First-principles data

compound & space group & case & method & remark & result & experiment \\
\hline
Sc-Pd-Ni-Cu compound Sc4PdNi2Cu & R-3m & (10-10)-plane biaxial strain: +0.5% & r2SCAN+rVV10 & - & density of states within about 0.2 eV of the Fermi level 0.613 states/eV per atom; energy relative to the unstrained cell 0.506 meV/atom; mean in-plane stress, positive in tension 0.919 GPa & - \\
WMoRhCu & Pmmm & - & DFT (PBEsol) & - & density of states within about 0.2 eV of the Fermi level 0.937 states/eV per atom; mean Fermi velocity 3.611 10⁵ m/s; shear modulus (Hill average) 98.23 GPa; Young's modulus (Hill average) 262.9 GPa; Drude plasma energy (mean over directions) 5.970 eV; resistivity times mean free path, ρλ (mean over directions) 6.652 10⁻¹⁶ Ω m² & - \\
TaPt2SSe5 & P3m1 & (0001)-plane biaxial strain: +1.6%, cell clamped out of plane & HSE12+SOC & - & density of states within about 0.2 eV of the Fermi level 0.198 states/eV per atom & - \\
C54 titanium disilicide & Fddd & (100)-plane biaxial strain: -0.8% & DFT (r2SCAN) & - & density of states within about 0.2 eV of the Fermi level 0.337 states/eV per atom; Drude plasma energy (mean over directions) 5.326 eV; resistivity times mean free path, ρλ (mean over directions) 12.26 10⁻¹⁶ Ω m²; energy relative to the unstrained cell 2.156 meV/atom; mean in-plane stress, positive in tension -3.210 GPa & unstrained TiSi2 (Fddd): plasma energy = 4.2 eV (optical) \\
TiTaInC & P-6m2 & on the lattice of TiVInC & BLYP & - & density of states within about 0.2 eV of the Fermi level 0.401 states/eV per atom & - \\
Ta3Ir2NiZnAl2 & Amm2 & - & MS-B86bl & doubtful: the cell isn't fully relaxed & density of states within about 0.2 eV of the Fermi level 0.336 states/eV per atom & - \\
Ge4C & R3m & +3% biaxial strain in the (0001) plane, other dimensions held & r2SCAN+SOC & - & density of states within about 0.2 eV of the Fermi level 0.091 states/eV per atom; energy relative to the unstrained cell 20.60 meV/atom; mean in-plane stress, positive in tension 5.580 GPa & - \\
YPt3P & I4mm & - & DFT (PBEsol) & - & density of states within about 0.2 eV of the Fermi level 0.363 states/eV per atom; shear modulus (Hill average) 70.30 GPa; Young's modulus (Hill average) 187.9 GPa; elastic constant C11 249.2 GPa; elastic constant C12 167.2 GPa; elastic constant C13 141.3 GPa & - \\